First-principles data

Q: What does scalar-relativistic PBE0 give for a single gas-phase pair of neutral Cu and Sn atoms (lowest electronic state found, relative to the separate atoms) (remark: not checked against measurements)?
A: The interatomic potential at 0.7 Å is 666.8 eV, the interatomic potential at 0.8 Å is 409.1 eV, the interatomic potential at 0.9 Å is 257.8 eV, the interatomic potential at 1 Å is 162.2 eV, the interatomic potential at 1.1 Å is 100.4 eV and the interatomic potential at 1.2 Å is 62.34 eV.

Q: What does scalar-relativistic ωB97M-V give for an isolated pair of neutral Mn and Rb atoms (lowest electronic state found, relative to the separate atoms) (remark: not checked against measurements)?
A: The interatomic potential at 1.2 Å is 50.74 eV, the interatomic potential at 1.3 Å is 33.88 eV, the interatomic potential at 1.4 Å is 22.95 eV, the interatomic potential at 1.5 Å is 15.83 eV, the interatomic potential at 1.6 Å is 11.21 eV and the interatomic potential at 1.8 Å is 6.023 eV.

Task: estimate the scalar-relativistic r2SCAN result for an isolated pair of neutral Kr and Pb atoms (lowest electronic state found, relative to the separate atoms) (remark: not checked against measurements; lacks spin-orbit coupling, which matters here).
Answer: interatomic potential at 1.1 Å 177.0 eV, interatomic potential at 1.2 Å 118.7 eV, interatomic potential at 1.3 Å 81.09 eV, interatomic potential at 1.4 Å 56.07 eV, interatomic potential at 1.5 Å 39.04 eV and interatomic potential at 1.6 Å 27.29 eV

Q: What does scalar-relativistic PBE0 give for a single gas-phase pair of neutral P and Ar atoms (lowest electronic state found, relative to the separate atoms) (remark: not checked against measurements)?
A: The interatomic potential at 0.15 Å is 9679.2 eV, the interatomic potential at 0.2 Å is 5569.0 eV, the interatomic potential at 0.25 Å is 3510.5 eV, the interatomic potential at 0.3 Å is 2398.5 eV, the interatomic potential at 0.35 Å is 1739.9 eV and the interatomic potential at 0.4 Å is 1242.5 eV.

Q: What does scalar-relativistic Hartree-Fock give for an isolated pair of neutral Mn and Rh atoms (lowest electronic state found, relative to the separate atoms) (remark: not checked against measurements)?
A: The interatomic potential at 1.2 Å is 46.10 eV, the interatomic potential at 1.3 Å is 31.05 eV, the interatomic potential at 1.4 Å is 21.38 eV, the interatomic potential at 1.5 Å is 14.73 eV, the interatomic potential at 1.6 Å is 10.24 eV and the interatomic potential at 1.8 Å is 5.119 eV.

Task: estimate the scalar-relativistic Hartree-Fock result for an isolated pair of neutral Li and O atoms (lowest electronic state found, relative to the separate atoms) (remark: not checked against measurements).
Answer: interatomic potential at 0.6 Å 42.02 eV, interatomic potential at 0.7 Å 28.73 eV, interatomic potential at 0.8 Å 19.30 eV, interatomic potential at 0.9 Å 11.28 eV, interatomic potential at 1 Å 5.993 eV and interatomic potential at 1.1 Å 2.658 eV

Q: What does scalar-relativistic MP2 give for a single gas-phase pair of neutral Tl and Bi atoms (lowest electronic state found, relative to the separate atoms) (remark: not checked against measurements)?
A: The interatomic potential at 1 Å is 443.7 eV and the interatomic potential at 1.1 Å is 283.3 eV.

Task: estimate the scalar-relativistic PBE0 result for a single gas-phase pair of neutral Mn and Ag atoms (lowest electronic state found, relative to the separate atoms) (remark: not checked against measurements).
Answer: interatomic potential at 0.6 Å 1024.3 eV, interatomic potential at 0.7 Å 565.2 eV, interatomic potential at 0.8 Å 329.8 eV, interatomic potential at 0.9 Å 201.8 eV, interatomic potential at 1 Å 127.7 eV and interatomic potential at 1.1 Å 82.96 eV

Task: estimate the scalar-relativistic PBE0 result for a single gas-phase pair of neutral S and Tc atoms (lowest electronic state found, relative to the separate atoms) (remark: not checked against measurements).
Answer: interatomic potential at 1.2 Å 39.57 eV, interatomic potential at 1.3 Å 23.70 eV, interatomic potential at 1.4 Å 13.12 eV, interatomic potential at 1.5 Å 6.384 eV, interatomic potential at 1.6 Å 2.154 eV and interatomic potential at 1.8 Å -2.682 eV

Task: estimate the scalar-relativistic MP2 result for a single gas-phase pair of neutral Al and Zr atoms (lowest electronic state found, relative to the separate atoms) (remark: not checked against measurements).
Answer: interatomic potential at 0.6 Å 586.5 eV, interatomic potential at 0.7 Å 353.4 eV, interatomic potential at 0.8 Å 229.6 eV, interatomic potential at 0.9 Å 156.1 eV, interatomic potential at 1 Å 106.2 eV and interatomic potential at 1.1 Å 71.10 eV

Q: What does scalar-relativistic ωB97M-V give for a single gas-phase pair of neutral As and Tl atoms (lowest electronic state found, relative to the separate atoms) (remark: not checked against measurements; lacks spin-orbit coupling, which matters here)?
A: The interatomic potential at 1.1 Å is 139.6 eV, the interatomic potential at 1.2 Å is 88.21 eV, the interatomic potential at 1.3 Å is 56.27 eV, the interatomic potential at 1.4 Å is 36.00 eV, the interatomic potential at 1.5 Å is 22.93 eV and the interatomic potential at 1.6 Å is 14.41 eV.

Task: estimate the scalar-relativistic ωB97M-V result for a single gas-phase pair of neutral Mn and Zr atoms (lowest electronic state found, relative to the separate atoms) (remark: not checked against measurements).
Answer: interatomic potential at 0.6 Å 924.1 eV, interatomic potential at 0.7 Å 528.2 eV, interatomic potential at 0.8 Å 294.2 eV, interatomic potential at 0.9 Å 167.5 eV, interatomic potential at 1 Å 97.45 eV and interatomic potential at 1.1 Å 57.09 eV